When the band of the O-H stretch of weakly hydrogen-bonded OH bonded to Si (one mode per cell) at the reacting site before the step O-Hf(C5H5)(NMe2)(OH)* + H2O → O-Hf(C5H5)(OH)2* + HNMe2 (earlier: HfCp(NMe2)3 binds at O-H and loses NMe2 as HNMe2, then H2O replaces the grafted group's NMe2 with OH, releasing HNMe2) on α-cristobalite SiO2(101) with 4.9 single silanols per nm² (1.6 nm² cell) is calculated with GGA-PBEsol (remark: not checked against measurements), the infrared intensity (per cell, field normal to the surface) is 100 km/mol.